{"compound": "orthorhombic Ti3MoCo2", "space_group": "Fmm2", "method": "DFT-PBE", "electronic density of states near the Fermi level (within about 0.2 eV) [states/eV per atom]": 1.299}